Computed values

At the PBE+D3(BJ) level, SbVSe4 [P2/m] (remark: doubtful: the cell's symmetry or starting geometry may have kept it from a lower structure) shows a magnetic moment of 0.09 μB per atom.